Calculated properties

With HSE06 hybrid DFT, we obtain for Hf0.5Zr0.5O2 in the tetragonal P42/nmc phase with 3.12% lanthanum and 3.12% phosphorus substitution on the cation sublattice (0 GPa, Hf15Zr15LaPO64 quasirandom supercell, single configuration) (remark: the same calculation in r2SCAN+rVV10 missed its lab check; the tetragonal cell is distorted, and is tetragonal only on average; linear only in small fields) a mean static permittivity (at fixed strain) of 37.6, a lowest principal static permittivity (at fixed strain) of 21.9, a middle principal static permittivity (at fixed strain) of 43.9 and a highest principal static permittivity (at fixed strain) of 47.0.

With r2SCAN ΔSCF, we obtain for the Vac_O–N_O complex in rhombohedral AlLaO3 (charge +3, atom: Al with 4 O at 1.75 to 1.84 Å and 1 N at 1.87 Å, 1.9 Å from the defect) (remark: such values missed their lab check, which had only other elements) a core-level Al 2p binding-energy shift (relative to the perfect crystal) of -0.03 eV, an initial-state part of the Al 2p shift (relative to the perfect crystal) of 0.03 eV and a final-state (screening) part of the Al 2p shift (relative to the perfect crystal) of -0.06 eV.

With ωB97X-D3(BJ), we obtain for the transition structure for formation of W(C2H5)(CH3)5 and Zn(C2H5)(CH3) via gas-phase ligand exchange of W(CH3)6 with Zn(C2H5)2 (elementary reaction 2 of 2 in the spin-singlet route) a Zn-C distance (bond that the reaction forms) of 1.98 Å and a Zn-C Mayer bond order (bond that the reaction forms) of 0.92.

Calculations on a C atom (in C8H24N4O3Ta; bonded to 3 H and N; one of 7 alike) of the adsorbed product of the step O-Ta(NMe2)4* + O3 → O-Ta(NMe2)3(NMeCH2-OOOH)* (earlier: Ta(NMe2)5 binds at O-H and loses NMe2 as HNMe2) on α-cristobalite SiO2(101) with 4.9 Q³ silanols/nm² (surface coverage 0.61 nm⁻²) with PBEsol ΔSCF on r2SCAN+rVV10 geometries (remark: not checked against measurements; the product may have lower forms) yield a core-level C 1s binding-energy shift (relative to C bonded to 3 H and N in gaseous Ta(NMe2)5) of 0.37 eV.

With r2SCAN meta-GGA, we obtain for a Zn atom (with a share of the trapped electrons; neighbours O at 1.96, 1.98 and 2.07 Å; nearest metal In at 2.62 Å; 3.88 Å from the defect) at interstitial H (charge -1; as a hydroxyl; nearest metals Zn at 2.5 Å, In at 2.6 Å, In at 2.6 Å, Zn at 2.7 Å and In at 2.9 Å) in amorphous In-Zn oxide (In:Zn = 2:1) (remark: a learned potential made the glass; it may ionize in a larger cell; metals trap two of the electrons, and in HSE06 such forms are almost never as stable as charge +1; includes a lasting rearrangement of the glass) a gain of s electrons in the atom's sphere (relative to the same atom without the defect) of 0.06.

Calculations on F at the Σ13 (510)[001] symmetric tilt grain boundary in bcc W (0.77 nm² per solute atom) with DFT (PBEsol) (remark: only its sign in r2SCAN was checked against measurements; the fracture surfaces are metastable) yield a Rice-Wang change in the work of separation per solute atom (negative if embrittling) (solute at its most stable site on either fracture surface) of -3.46 eV.

With PBE0-D3(BJ)//ωB97X-D3(BJ), we obtain for the gas-phase protolysis WH2Cp2 + CH3C(O)OH → WH(CH3C(O)O)Cp2 + H2 (remark: the same calculation in ωB97M-V missed its lab check on transition metals' reaction enthalpies) a reaction enthalpy at 298 K of -6.0 kJ/mol.

With DD-r2SCAN + one-dimensional multiphonon theory with HSE06 coupling, we obtain for B on Ga's site next to a vacancy of As in zinc-blende GaAs (F-43m) (net spin 0 μB at charge +1 and 1 μB at charge 0, in a metastable form at charge 0) (remark: from an extrapolated curve; other routes probably dominate; such values missed their lab check badly, and real capture can be far faster) a direct multiphonon capture cross-section at 300 K (hole capture at charge 0) of 2.6e-21 cm².

With DLPNO-CCSD(T)/CBS//B3LYP-D4 plus ωB97M-V/SMD solvation with no outer waters and a literature proton hydration energy, we obtain for [Co(H3SiO4)(H2O)5]2+ = [Co(H3SiO4)(OH)(H2O)4]+ + H+ (aqueous) (ligand, in any protonation state: silicate) (remark: the same calculation in ωB97M-V/SMD missed its lab check; the method's mean absolute error on like measurements is 4.4 log units) a pKa at 25 °C of -2.2.

Calculations on aqueous Ga-Sb scission with HBr as the etching species (Ga(OH)2(H2O)-SbH2 cluster for GaSb) (1 M pre-complexed etchant, +3 explicit H2O, new metal-ligand bond forms first) with r2SCAN-D4/SMD//B3LYP-D4 (remark: this method missed its lab check; includes the metal's uptake of water; the metal may hold too few waters) yield a Gibbs energy of the reactant complex relative to the separated reactants (25 °C) of -31.9 kJ/mol, a Gibbs energy of the first transition state relative to the separated reactants (Ga-Br forms, 25 °C) of -8.5 kJ/mol, a Gibbs energy of the first intermediate relative to the separated reactants (with the bond whole and a new group other than water on the metal, 25 °C) of -49.4 kJ/mol, a Gibbs energy of the second transition state relative to the separated reactants (H transfer, 25 °C) of 47.1 kJ/mol, a Gibbs energy of the second intermediate relative to the separated reactants (with the bond whole and a new group other than water on the metal, 25 °C) of 24.5 kJ/mol and a Gibbs energy of the third transition state relative to the separated reactants (Ga-Sb breaks, 25 °C) of 29.0 kJ/mol.

With ωB97M-V//ωB97X-D3(BJ), we obtain for the product complex of the gas-phase ligand exchange PtH(CH3)(cod) + BH3 → PtH2(cod) + BH2CH3 (singlet; cod: 1,5-cyclooctadiene) (remark: not checked against measurements) an enthalpy at 298 K relative to the separated reactants of -140.3 kJ/mol.

With optB88-vdW//rev-vdW-DF2, we obtain for the reaction IrCl* → Ir* + Cl* on Al/Ir-terminated IrAl(110) precovered with 6.8 Al(CH3) per nm² (cell cross-section 1.02 nm^2) (remark: this method puts whole depositions too far uphill; the layer rearranges into a higher form than its reference, and a lower one may exist; an adsorbed state may be short-lived) a reaction energy (each species adsorbed separately) of 1.81 eV.